Crystal, System, Theory, Hirshfeld partial charge on titanium [e], Lowest F Hirshfeld atomic charge [e], Highest Hirshfeld charge on any F atom [e], Hirshfeld ρs(Ti), Minimum Hirshfeld atomic spin population ρs(F), Maximum Hirshfeld net spin (α − β) at any one fluorine centre
gaseous TiF4(C2H4)⁻, "doublet, in loosely held pieces, anion of: (ethylene)tetrafluorotitanium", ωB97X-D3(BJ), 0.48, -0.36, -0.34, 0.90, 0.02, 0.03